Simulation summary

When tetragonal Tl2Pd [I4/mcm, no. 140] is calculated with HSE06 (remark: doubtful: it includes the strain energy of another functional's geometry), the formation enthalpy is -0.3 eV atom⁻¹.

When the (100) face of tetragonal Cu3CoTi4 [I4mm, no. 107] (thickness t = 10.7 Å) is calculated with EAM (force field), the surface energy γ is 1.6 J/m².